clean Co(0001), reaction Ru(EtCp)2 → C14H17Ru* + H* (by C-H scission; Ru(EtCp)2 = bis(ethylcyclopentadienyl)ruthenium) at a full inhibitor layer of 3-hexyne (bound by hexyne → C6H9* + ½ H2; 3.4 per nm²), 1.47 nm² periodic slab model
functional: rev-vdW-DF2//r²SCAN+rVV10
remark: not checked against measurements; a higher saddle may lie on the way; an unconfirmed saddle
E$_{TS}$ relative to the separated reactants: 1.46 eV
ΔE‡ (from the adsorbed state): 2.09 eV
ΔE$_{TS}$ = E$_{TS}$(with inhibitor) − E$_{TS}$(without inhibitor), best site on each surface: 1.84 eV

the gas-phase dissociative electron attachment e⁻ + RuCpH(CO) → RuCpH⁻ + CO
functional: r²SCAN-D4//ωB97X-D3(BJ)
remark: not checked against measurements; a ground state's spin is unsure
thermochemical threshold E$_{th}$(0 K): 1.92 eV

SiMe2Cl2 adsorbed on hydroxylated α-Al2O3(0001), with 15.3 bridging OH per nm², coverage 0.73 × 10¹⁴ cm⁻², molecular state
functional: r²SCAN+rVV10
surface deformation energy: 0.02 eV
ΔE$_{def}$ of the adsorbate: 0.02 eV
interaction energy (E$_{int}$) of the distorted fragments, adsorbate and surface: -0.58 eV
nonlocal correlation contribution to the adsorption energy (dispersion): -0.30 eV

clean TiN(100) surface, tricarbonyl(1,3-cyclohexadiene)ruthenium adsorbed on a full inhibitor layer of butylphosphonic acid (bound by BuPO3H2 → PC4H10O3* + ½ H2; 5.6 per nm²), less one molecule per cell,, cell footprint 1.78 nm², gas pressure set to 10 Pa
functional: transition-state theory on rev-vdW-DF2//r²SCAN+rVV10
remark: not checked against measurements; with estimated vibrations
log10 θ$_{eq}$ of the intact molecule at 250 °C, neglecting reactions: -10.5

the reaction TiCl4* + AlH3* → AlH3Cl* + TiCl3* on Al-terminated γ-TiAl(110)
functional: RPBE//rev-vdW-DF2
activation barrier with respect to the separately adsorbed reactants: 0.50 eV

Mg at the coincidence interface of Cu(111) with Ti-terminated TiN(111), substituting for Cu 1.1 Å from the interface plane, one solute atom per 0.66 nm², matched at 4:3 surface cells, rotated by 30°, TiN strained by -2.4% and -2.4%
functional: r²SCAN
remark: not checked against measurements; an idealized interface, with no sites tried inside the TiN
energy change on moving the solute from a substitutional site in bulk Cu to the segregation site: 0.23 eV

NiSi$_{2}$ (nickel disilicide) in Fm$\bar{3}$m, free-standing (111) slab, 4.04 nm thick,, 39 atomic planes, both surfaces ending in Si 0.78 Å above the adjacent Ni plane as cut
functional: r²SCAN
remark: not checked against measurements
excess energy with respect to bulk at 0 K: 0.046 eV/atom
(E − E$_{bulk}$)/A at 0 K (A the nominal surface area): 1.14 J m-2

process CoFCl$_{2}$(g) + e⁻ → CoFCl(g) + Cl⁺(g) + 2e⁻
functional: PBE0-D3(BJ)//ωB97X-D3(BJ)
remark: not checked against measurements
thermochemical threshold E$_{th}$(0 K): 15.04 eV

ZnInGaO4 in R3m, Pb on Ga's site
functional: HSE06
remark: a lower state may be missing; a charge may not be stable; this method missed its lab check on levels
zero-phonon line (ZPL) for hole capture at q = 0: 2.59 eV
lattice relaxation energy for hole capture by the 0 charge state: 0.92 eV
mean energy of the phonons coupled to hole capture by a centre of charge 0: 70 meV
Huang–Rhys factor (lower bound) for hole capture in the 0 charge state: 13.2
classical energy barrier for hole capture by multiphonon emission at charge 0: 0.75 eV
PL peak position for radiative hole capture by the 0 charge state: 1.67 eV

Ga vacancy near the interface of Al2O3 on GaN(0001), interface 1: Ga-polar GaN(0001) against Al$_{2}$O$_{3}$, site 6.1 Å into GaN with 4 N neighbours
functional: HISS
remark: one site in one model; a metastable level in HSE06; the defect moves or rebonds away from this site; a broken-symmetry spin state; the same calculation in HSE06 missed its lab check
+2/+1 trap level above the GaN valence band edge: 0.41 eV

methyl-terminated OSG (SiCOH) with Me/Si ≈ 0.33 (Si$_{30}$C$_{10}$O$_{55}$H$_{30}$ cell), one Kr atom, in the limiting constriction of one cell, whose centre lies 1.07 Å from the nearest atom of the undistorted network, shortest contact 2.66 Å for Kr···H
functional: r²SCAN on r²SCAN+rVV10 geometries
remark: not checked against measurements; the glass is a bond-switching model
permeation barrier (highest point on the lowest-barrier path through the glass, relative to the free gas): 0.73 eV
diffusion energy barrier ΔE$_{diff}$ (top of the easiest pathway through the glass, with the lowest-energy site as zero): 0.77 eV

gas-phase dissociative electron attachment e⁻ + SiMe3(OPh) → SiMe2(OPh)⁻ + CH3
functional: B2GP-PLYP-D3(BJ)//ωB97X-D3(BJ)
remark: not checked against measurements
thermochemical threshold E$_{th}$(0 K): 2.63 eV

beta-silicon nitride, native N interstitial (N$_{i}$), charge -2, spin 1/2, about C1 symmetry, nucleus: Si with 5 N at 1.76 to 1.86 Å, 1.76 Å from the atom with the most spin
functional: r²SCAN on HSE06 geometries
remark: this charge is never the stable one
Voronoi spin population of the atom: -0.010 electrons

polar Pca2₁ Hf$_{0.5}$Zr$_{0.5}$O$_{2}$ containing Ca on 3.12% of cation sites together with compensating O-site vacancies on 1.56% of O sites, (111)-oriented film, ε = -3% (biaxial), one Zr$_{16}$Hf$_{15}$CaO$_{63}$ special quasirandom structure, monodomain, x1 along the long cell axis, x3 along P referenced to fluorite
functional: LDA
remark: not checked against measurements
elastic constant C$_{44}$: 85 GPa
elastic constant C$_{55}$: 88 GPa
elastic constant C$_{66}$: 124 GPa

molybdenite (molybdenum disulfide) in P6$_{3}$/mmc, Br substitutional on S (BrS), chemical potentials referenced to the elemental phases
functional: rev-vdW-DF2 with HSE06 band edges
remark: not checked against measurements
formation energy with the Fermi level at midgap: 1.54 eV
stable charge state q at midgap E$_{F}$: 1 e

CuAl$_{2}$ (copper dialuminide) in I4/mcm, native Cu interstitial (Cu$_{i}$)
functional: r²SCAN
remark: not checked against measurements
effective formation energy at 300 °C and exact stoichiometry: 1.23 eV

clean Cu(111), surface Cu atom (bonded to H and 9 Cu, and to Ge of the adsorbate; 0.1 Å above the adsorbate-free surface's top heavy atom; one of 2 alike) beside intact adsorbed Ge2H6, adsorbed at an areal density of 1.14/nm²
functional: PBEsol ΔSCF on r²SCAN+rVV10 geometries
remark: its lab check passed, but had no case like this; partly dissociated, with a bond stretched by over 18%; at best metastable, as a reacted form is lower
Cu 2p3/2 binding energy (referenced to the Fermi level, calibrated to one measured line): 933.19 eV
Cu 2p3/2 binding energy shift relative to the substrate peak: 0.37 eV

W (tungsten) in Im$\bar{3}$m, free-standing (110) slab, 0.67 nm thick,, 3-atomic-layer slab, ordered H adsorption on the top side at a coverage of 7 × 10¹⁴ atoms/cm²
functional: r²SCAN
electronic density of states D(E$_{F}$) per atom of the conducting material: 0.738 states/(eV atom)

gaseous SBr⁺, cation of: sulfur monobromide
functional: ωB97M-V//ωB97X-D3(BJ)
spin multiplicity of the ground state: 3

gaseous SbCl3(OH2), name: aquatrichloroantimony
functional: binary-encounter-Bethe (BEB) theory on Hartree-Fock orbitals with an ωB97M-V threshold
remark: not checked against measurements
total ionisation cross section σ$_{ion}$ for 12 eV electrons: 0.274 Å²
total ionisation cross section σ$_{ion}$ for 15 eV electrons: 1.89 Å²
total ionisation cross section σ$_{ion}$ for 20 eV electrons: 5.53 Å²
total ionisation cross section σ$_{ion}$ for 30 eV electrons: 10.5 Å²
total ionisation cross section σ$_{ion}$ for 50 eV electrons: 14.5 Å²
total ionisation cross section σ$_{ion}$ for 70 eV electrons: 15.2 Å²

carbon–cadmium neutral-atom pair in isolation, pair energy minus the sum of the isolated-atom energies, lowest state found
functional: scalar-relativistic ωB97M-V
remark: not checked against measurements
interatomic potential at 0.45 Å: 822.5 eV
interatomic potential at 0.5 Å: 616.9 eV
interatomic potential at 0.6 Å: 346.9 eV
interatomic potential at 0.7 Å: 197.6 eV
interatomic potential at 0.8 Å: 116.6 eV
interatomic potential at 0.9 Å: 71.47 eV

surface reaction of acac ligands with adsorbed NH$_{3}$ to adsorbed Hacac and NH$_{2}$ on Ru(10$\bar{1}$1), Hacac: acetylacetone (enol), acac: acetylacetonate
functional: rev-vdW-DF2
remark: this method missed its lab check
activation barrier with respect to the separately adsorbed reactants: 1.20 eV

CHF$_{3}$ on a Si(100)-(2×1) slab whose dimers each hold one NH$_{2}$ and one H, with all NH$_{2}$ on the same side of the row, coverage 0.85 × 10¹⁴ cm⁻², molecular state
functional: RPBE-D3//r²SCAN+rVV10
remark: not checked against measurements
ΔE$_{ads}$ (negative means binding): -0.24 eV

germanium–antimony neutral-atom pair in isolation, unrestricted formalism, lowest electronic state obtained
functional: scalar-relativistic r²SCAN
⟨S²⟩(R = 1.3 Å): 0.75
⟨S²⟩(R = 1.4 Å): 0.76
⟨S²⟩(R = 1.5 Å): 0.76
⟨S²⟩(R = 1.6 Å): 0.76
⟨S²⟩(R = 1.8 Å): 0.76
⟨S²⟩(R = 2 Å): 0.76